HSE06-D3(BJ) on r2SCAN+rVV10 geometries predicts that a bilayer of MoSiGeN4 (N-Si-N-Mo-N-Ge-N from the bottom) on MoSi2N4 midway between AbBcBbA BcCaCcB and AbBcBbA CaAbAaC stacking (sites lettered from the bottom, anions in capitals, strained to a common lattice) (remark: not checked against measurements) has an electrostatic potential difference (vacuum above minus vacuum below) of -587.2 mV.
HSE06-D3(BJ) on r2SCAN+rVV10 geometries gives a bilayer of ZrSSe (Se-Zr-S from the bottom) on ZrS2 in AbC AbC stacking (sites lettered from the bottom, anions in capitals, strained to a common lattice) (remark: not checked against measurements) an electrostatic potential difference (vacuum above minus vacuum below) of 26.7 mV.